DFT results

r2SCAN+U gives Ba3Cu2O4F2 [I4/mmm] a formation energy of -2.52 eV/atom. r2SCAN+rVV10 predicts that C8H12Br4Se [P-1] has a field gradient Vzz (Se) of -23.4 ×10²¹ V/m² and a field gradient's asymmetry (Se) of 0.10. r²SCAN predicts that tantalum vanadium silicide (Ta2VSi6) [C222] has a states at Fermi level with spin-orbit coupling of 0.38 per eV per atom and a cohesive energy with spin-orbit coupling of 5.72 eV/atom. r²SCAN gives strontium ruthenium oxide (Sr3RuO6) [R-3] a states at the Fermi level per eV per atom of its element (Sr 4d) of 0.080, a states at the Fermi level per eV per atom of its element (Ru 4d) of 2.16 and a states at the Fermi level per eV per atom of its element (O 2p) of 0.51.